Calculated properties

Calculations on the [SiO(C₂H₃NO₂)(OH)₂]²⁻ dianion in the aqueous phase (tetrahedral, singlet, ligand bound by 1 O on N; ligand, in any protonation state: acetohydroxamate) with ωB97M-V/SMD//B3LYP-D4 with no outer waters yield a Wiberg bond order from Si to the ligand's O on N of 0.63, a Wiberg bond order from Si to oxo of 1.10, a lowest Wiberg bond order from Si to hydroxide of 0.66 and a highest Wiberg bond order from Si to hydroxide of 0.69.